Simulation summary

formula  space group  method  remark  result
In₈Ag₈Te₇Se₈S  C2  HSEsol  -  calculated bandgap energy 0.91 eV
Sm2TmSi2  P4/mbm  r²SCAN  4f moments left out; the magnetic order is undecided  largest local moment 0.07 μB; magnetic polarization J 0.04 T; abs(P(E_F)) 0.00 %; FM stabilisation energy against the most favourable competing order 1 meV per magnetic atom